DFT results

Calculations on SrAgPd2Ga in I-4m2 with r2SCAN+rVV10 yield a density of states within about 0.2 eV of the Fermi energy of 0.380 states/eV per atom.

Calculations on ZrRhAl2 in Cmcm with hybrid DFT (HSE06) yield a density of states within about 0.2 eV of the Fermi energy of 0.408 states/eV per atom.

Calculations on Nb2Cu in Fmmm with MN15-L yield a density of states within about 0.2 eV of the Fermi energy of 0.600 states/eV per atom and an avg. Fermi velocity vF of 5.282 10⁵ m/s.

Calculations on HfSn2Te6 in P-3m1 (biaxially strained by -1% in the (0001) plane) with rVV10 yield a density of states within about 0.2 eV of the Fermi energy of 0.521 states/eV per atom, an elastic strain energy of 1.028 meV atom⁻¹ and an average in-plane normal stress (+ tensile, − compressive) of -0.584 GPa.

With LAK, we obtain for β-molybdenum monoboride (biaxially strained by +1% in the (010) plane) a density of states within about 0.2 eV of the Fermi energy of 0.423 states/eV per atom, an avg. Fermi velocity vF of 5.995 10⁵ m/s, an elastic strain energy of 3.361 meV atom⁻¹ and an average in-plane normal stress (+ tensile, − compressive) of 5.226 GPa.

Calculations on Mg6Ir2Cu in P-3m1 with DFT (r2SCAN) yield a density of states within about 0.2 eV of the Fermi energy of 0.401 states/eV per atom.

Calculations on Sr2Ni2Ru2Si3Ge in C2 (biaxially strained by +1.5% in the (001) plane) with DFT (PBEsol) yield a density of states within about 0.2 eV of the Fermi energy of 0.407 states/eV per atom, an elastic strain energy of 4.732 meV atom⁻¹ and an average in-plane normal stress (+ tensile, − compressive) of 2.796 GPa.

With hybrid DFT (HSE06), we obtain for LaAgInGa2 in Imm2 a density of states within about 0.2 eV of the Fermi energy of 0.200 states/eV per atom.

With DFT (PBEsol), we obtain for HgSbAs in P3m1 a density of states within about 0.2 eV of the Fermi energy of 0.323 states/eV per atom, an avg. Fermi velocity vF of 8.789 10⁵ m/s, a VRH shear modulus G of 17.44 GPa, a Hill-averaged Young's modulus of 45.85 GPa, an elastic stiffness coefficient c11 of 79.32 GPa and an elastic stiffness coefficient c12 of 20.99 GPa.

With rev-vdW-DF2, we obtain for ZnSbAs in P3m1 a density of states within about 0.2 eV of the Fermi energy of 0.397 states/eV per atom and an avg. Fermi velocity vF of 8.647 10⁵ m/s.

With LDA (VWN), we obtain for W4Ru in I4/mmm (on the lattice of W4Ag) a density of states within about 0.2 eV of the Fermi energy of 1.165 states/eV per atom.

With HSEsol+SOC, we obtain for HfTaNbAu in F-43m a density of states within about 0.2 eV of the Fermi energy of 0.736 states/eV per atom and an avg. Fermi velocity vF of 3.855 10⁵ m/s.